Computed values

When V11Fe6B2 (Cmmm) is calculated with DFT-r2SCAN, the volume per atom is 12.0 Å^3/atom.
When Sc₂TeO₆ (P4₂/mnm) (non-spin-polarized) is calculated with r2SCAN+rVV10, the volume per atom is 11.7 Å^3/atom.
When Ni₃Ta₅Ba (Pbcm) is calculated with DFT-r2SCAN, the volume per atom is 19.7 Å^3/atom.
When SnGeSi2 (P63mc) is calculated with DFT-r2SCAN, the volume per atom is 24.2 Å^3/atom.